Calculated properties

r²SCAN predicts that NpCuNO (#129) has a DOS near E_F (about ±0.2 eV) of 0.121 states/eV per atom, a spin polarization near the Fermi level of 99.83 % and a highest spin moment of any atom of 3.090 Bohr magnetons.
PET-MAD-S 1.6+D3(BJ) (machine-learned potential) predicts that Pt3Nb2S8 (#164) has an average volume per atom of 23.6 Å³/atom.
PET-OMat-S (machine-learned potential) gives Hf3Zr3PtSb2 (#189) an elastic constant C44 of 64.18 GPa, a Poisson's ratio (Voigt–Reuss–Hill average) of 0.328, a longitudinal wave velocity of the polycrystalline aggregate of 4.124 km/s, a transverse elastic wave velocity in the polycrystal of 2.086 km/s and an elastic Debye temperature θ_D of 249.4 K.
r²SCAN gives AgCuAl4 (#12) a DOS near E_F (about ±0.2 eV) of 0.331 states/eV per atom.
r²SCAN predicts that LiNbO3-type MgTiO3 (R3c) (-2% biaxial strain in the (0001) plane) has an electron effective mass m* of 1.85 m₀.
EAM (force field) gives CoCu5Ni2 (I4/mmm) a G_VRH of 65.32 GPa, a Young's modulus (Voigt–Reuss–Hill average) of 167.7 GPa, an elastic constant C11 of 178.8 GPa, an elastic constant C12 of 106.9 GPa, an elastic constant C13 of 104.7 GPa and an elastic constant C33 of 174.0 GPa.
SevenNet-l3i5 (machine-learned potential) gives TiWO5 (#38) (-2% biaxial strain in the (010) plane) an elastic strain energy of 16.11 meV/atom and a mean biaxial stress (tension positive) of -9.947 GPa.
rMS-RPBEl predicts that SrMg2Au2In2 (R-3m) has an average volume per atom of 24.7 Å³/atom.